Calculated properties

Within r2SCAN+rVV10, monoclinic TaPt₂Te₆ (space group C2/m) (remark: doubtful: it includes the strain energy of another functional's geometry) is found to have an E_f of -0.33 eV per atom.

Within PET-OMat-S (machine-learned potential), rhombohedral InNbS₄ (space group R-3m) is found to have an E_f of -0.48 eV per atom.

GeSi5 (space group P3m1) (+2% uniaxial strain along [0001]) was studied in DFT (PBE), where its cell parameter a equals 3.886 Å, its lattice parameter c equals 19.44 Å, its theoretical density equals 2.782 g/cm^3, its nearest-neighbor distance averaged over all atoms equals 2.389 Å, its shortest center-to-vertex distance in the Si coordination polyhedron equals 2.384 Å and its maximum distance from Si to its first-shell neighbors equals 2.456 Å.

Within PBE0@PBE, tetragonal ordered Sn₀.₅Ge₀.₅S₂ (space group I-4) (+2.4% strain along the [100] axis, no transverse cell relaxation) is found to have a computed band gap Eg of 3.81 eV.

trigonal Zr₃Si₅C₈ (space group P3m1) (-1% uniaxial deformation along [0001]) was studied in r2SCAN meta-GGA, where its electron effective mass equals 0.93 m₀.

Within r2SCAN meta-GGA, wurtzite MgO (remark: doubtful: it includes the strain energy of another functional's geometry) is found to have an E_f of -2.92 eV per atom. Experimentally, MgO (periclase, Fm-3m) has a formation enthalpy of -143.84 kcal/mol.

Within DFT-LDA, hexagonal BaPd₅ (space group P6/mmm) is found to have a cell parameter a of 5.434 Å, a lattice parameter c of 4.292 Å, a theoretical density of 10.13 g/cm^3, a nearest-neighbor distance averaged over all atoms of 2.738 Å, a shortest center-to-vertex distance in the Pd coordination polyhedron of 2.658 Å and a maximum distance from Pd to its first-shell neighbors of 2.717 Å. In experiments on BaPd5 (P6/mmm), a = 5.54, c = 4.33 Å (CaCu5 type, X-ray powder diffraction) and the density is 9.66 g/cm³ (CaCu5 type, X-ray density, X-ray powder diffraction).

Within PBE+D3(BJ), rhombohedral SbI3 (space group R-3) (+1% biaxial strain in the (0001) plane, other dimensions held) is found to have a strain-induced change in total energy of 0.845 meV atom⁻¹ and an average in-plane stress (tensile positive) of 0.324 GPa.

rhombohedral BeZrCTe (space group R3m) was studied in r2SCAN+rVV10, where its electronic density of states near the Fermi level (within about 0.2 eV) equals 0.671 states/eV per atom and its avg. Fermi velocity vF equals 3.945 10⁵ m/s.

Within TASK, hexagonal ordered W₀.₇₅Mo₀.₂₅Se₂ (space group P-6m2) (at 2 GPa) is found to have a computed lowest direct band-gap energy E_dir of 1.492 eV.

cubic ordered NaBr₀.₇₅Cl₀.₂₅ (space group Pm-3m) was studied in DFT-LDA, where its harmonic average of the effective mass of holes over crystal directions equals 0.976 m₀.

Within DFT (PBEsol), tetragonal MnFe (space group P4/mmm) ((100) in-plane biaxial strain of -4.5%) (remark: doubtful) is found to have a softest optical mode frequency at q = 0 (negative if unstable) of 172.3 cm^-1.